Computed values

| Crystal | Space group | System | Theory | Remark | Result |
|---|---|---|---|---|---|
| GaAlSb2 | P-4m2 | Bi on Sb's site, an ordered alloy, in the growth that favours it most, with chemical potentials relative to the elements of 0 eV for Bi and -0.41 eV for Sb | r²SCAN+rVV10 with HSE06 band edges | not checked against measurements | defect formation energy at the valence band maximum (q = 0) 0.10 eV; formation energy with the Fermi level at midgap 0.10 eV |
| amorphous multicomponent oxide with In, Ga and Zn cations in a mole ratio of 1:1:2 | - | Zn atom (bonded to 4 O; 2.41 Å from the defect) at interstitial H (charge -1; as a hydroxyl; nearest metals Zn at 2.2 Å, In at 2.4 Å, Zn at 2.4 Å, Zn at 2.7 Å and Zn at 3.0 Å) | r²SCAN | not checked against measurements; a learned potential made the glass; it may ionize in a larger cell; metals trap two of the electrons, and in HSE06 such forms are almost never as stable as charge +1; without the cell's charged background, about 0.2 eV higher per unit of positive charge; with the core hole its sign may differ | initial-state contribution to the Zn 1s binding energy shift from the average over Zn atoms in the defect-free film -0.28 eV; defect-induced initial-state shift in the Zn 1s binding energy of the same atom -0.01 eV |
| amorphous In-Ga-Zn oxide (In:Ga:Zn = 1:4:1) | - | Zn atom (bonded to 4 O; 2.36 Å from the defect) at interstitial H (charge -1; as a hydroxyl; nearest metals Zn at 2.4 Å, Ga at 2.4 Å, Ga at 2.4 Å, Ga at 2.5 Å and Ga at 2.7 Å) | LAK on r²SCAN geometries | such values missed their lab check; a learned potential made the glass; metals trap two of the electrons, and in HSE06 such forms are almost never as stable as charge +1; includes a lasting rearrangement of the glass | zinc-67 quadrupolar coupling C_Q 21.9 MHz |
| F_O-doped cubic SrTiO3 (Pm-3m) at 1.23% O-site occupancy (6.2×10^20 cm^-3) | - | non-SOC calculation, ordered array of neutral impurities, host at its undoped r2SCAN lattice constants | r²SCAN | not checked against measurements; forms that distort the whole host were lower | band velocity at the Fermi surface normalized to the undoped band's (corrected for the dopant array's band folding) 0.97; unfolded spectral weight at the Fermi wave vector k_F 98 %; site-projected band weight on F (Fermi surface) 0.0 %; host band weight on the substitution site before doping (at the Fermi surface) 0.0 % |
| bare tetragonal SrTiO3(001), TiO2-ended | - | ordered monolayer of the thiol C6H6S (R-SH → RS* + H*, R = phenyl, H* on a surface anion), 3.3 molecules per nm², 1 per cell | rev-vdW-DF2 | this kind of calculation missed its lab check | ML thickness (top atom of uncoated substrate to top atom of film, leaving out H) 4.5 Å |
| NH2/H-terminated Si(100)-(2×1) (one of each per dimer, all NH2 on the same side of the dimer row) | - | surface Si atom (bonded to N and Si, and to F and N of the adsorbate; 0.4 Å below the adsorbate-free surface's top heavy atom) beside reacted NF3 (split into N (on Si) and 3 × F (on Si)), areal coverage of 0.85 per square nanometer | r²SCAN+rVV10 | other products may be lower | Si-N bond distance 1.69 Å; Si–Si bond length 2.41 Å; Si–F bond length to the adsorbate 1.62 Å; Si–N bond length to the adsorbate 1.77 Å |
| α-quartz GeO2 | P3121 | Mn on Ge's site, in the growth that favours it most, with chemical potentials relative to the elements of -4.29 eV for Mn and -3.08 eV for Ge | r²SCAN with HSE06 band edges | not checked against measurements | defect formation energy at the valence band maximum (q = +2) -0.86 eV; defect formation energy at the valence band maximum (q = +1) -0.41 eV; defect formation energy at the valence band maximum (q = 0) 2.06 eV; defect formation energy at the valence band maximum (q = -1) 6.04 eV; defect formation energy at the valence band maximum (q = -2) 11.55 eV; formation energy with the Fermi level at midgap 2.06 eV |
| aqueous hydrolysis by water of the Ge-O bond in the germanium silicate cluster model GeF3-OSi(OH)3 | - | pure water, 3 explicit water molecules added, associative alternative to the lowest pathway identified | r²SCAN-D4/SMD//B3LYP-D4 | this method missed its lab check | free energy of activation ΔG_act (25 °C, max. rise from reactants or any prior minimum) 48.6 kJ/mol |
| anatase titanium dioxide | I41/amd, no. 141 | H_i-Y_Ti associate, defect charge 0, near-Cs geometry, strictly C1 | HSE06 at r²SCAN's lattice | - | d(H–O) at the defect 0.968 Å; H···O distance from the defect H atom to the nearest acceptor it points toward 2.068 Å |
| alpha-Al2O3 | R-3c | Ga on Al's site next to Zr on Al's site, charge -1 | r²SCAN | such values missed their lab check, which had only other elements | initial-state contribution to the Al 2p XPS binding-energy shift from the pristine crystal, averaged over 2 atoms 2.9 Å from the defect centre -0.46 eV; initial-state contribution to the Al 2p XPS binding-energy shift from the pristine crystal, averaged over 3 atoms 3.1 Å from the defect centre -0.65 eV |
| amorphous InGaZnO4 with 6.9 OH groups/nm² | - | Cl atom (in BCl; bonded to B) of the adsorbed product of the step O-H* + O-BCl2* → (O)2BCl* + HCl (earlier: BCl3 binds at O-H and loses Cl as HCl), areal coverage of 0.86 per square nanometer | r²SCAN ΔSCF on r²SCAN+rVV10 geometries | not checked against measurements; one small patch, and a learned potential made the glass; the surface is metastable, as it has a lower form; the product may have lower forms | Cl 2p3/2 XPS chemical shift referenced to the Cl atom bonded to B in the free BCl3 molecule -2.84 eV; initial-state component of the Cl 2p3/2 binding energy shift with respect to Cl bound to B in gaseous BCl3 -1.68 eV; final-state effect on the Cl 2p3/2 core-electron binding energy shift from Cl bonded to B in gaseous BCl3 -1.16 eV |
| tungsten carbide (WC) | P-6m2, no. 187 | suspended (0001)-oriented film, 0.71 nm in thickness,, 5 atomic layers, W-terminated on both sides, ordered Cl adlayer of 6.8 atoms/nm² on the top surface, T = 300 K, transport along [1-100] | RPBE on rescaled r²SCAN geometries | not checked against measurements; the adsorbed atoms are so close that they probably repel and overlap | ballistic conductance per unit width G/W 5.37 G₀/nm; ballistic conductance per unit area 0.583 ×10¹⁵ S/m²; ballistic conductance per unit area relative to bulk 2.12; σ/σ_bulk (same constant τ) 1.37; fraction of the adsorbate-free film's ballistic conductance along the same lattice direction 1.04 |
| one Ca atom on free-standing monolayer 1H-MoTe2 with O in place of one Te of the upper face | - | - | RPBE on r²SCAN+rVV10 geometries | the same calculation in r2SCAN+rVV10 missed its lab check | E_sheet + E_free atom − E_sheet+atom at the most stable site 1.73 eV; energy at the top of the pass-through barrier, relative to the atom far from the sheet 1.59 eV; energy at the most stable site relative to an adatom on the pristine sheet -1.27 eV; transition-state energy for passing through the sheet, relative to an adatom on the pristine sheet 2.05 eV |
| hydroxylated monoclinic HfO2(-111) surface (2.3 terminal OH/nm², 2.3 bridging OH/nm²) | - | surface Hf atom (bonded to 6 O, and to O of the adsorbate; 1.9 Å below the adsorbate-free surface's top heavy atom; one of 2 alike) beside intact adsorbed 2,2,6,6-tetramethyl-3,5-heptanedione (enol), areal coverage of 0.57 per square nanometer | r²SCAN ΔSCF on r²SCAN+rVV10 geometries | its lab check passed, but had no case like this; its calibration, in a metal, may not carry over; at best metastable, as a reacted form is lower; less sure for a transition metal in a compound | binding energy E_b of the hafnium 4f7/2 level with respect to the vacuum level of the surface without adsorbates (calibrated to one measured line) 21.47 eV |
| zinc oxide (ZnO) | P63mc, no. 186 | WZ phase, relaxed [2-1-10] tensile test, constant P = −2 GPa, σ and ε referenced to the hydrostatic state | RPBE | - | σ_true at 15% tensile strain 14.4 GPa; σ_true at 17.5% tensile strain 15.8 GPa; σ_true at 20% tensile strain 16.8 GPa; σ_true at 22.5% tensile strain 17.3 GPa; σ_true at 23.8% tensile strain 17.4 GPa; σ_true at 25% tensile strain 17.3 GPa |
| the reaction H2* → 2 H* on Mo(321) precovered with 7.2 Cl per nm² | - | 1.11 nm² cell | harmonic transition-state theory on optB88-vdW//rev-vdW-DF2 | the same calculation in rev-vdW-DF2 missed its lab check on clean surfaces' barriers | lg(k_fwd/s⁻¹) at 200 °C 12.3; lg(k_fwd/s⁻¹) at 300 °C 12.4; lg(k_fwd/s⁻¹) at 400 °C 12.5; log10 of the reverse rate constant in s⁻¹ at 300 °C, per site at unit coverages 5.4; log10 of the reactive sticking probability at 300 °C, assuming no blocking by the layer -1.1 |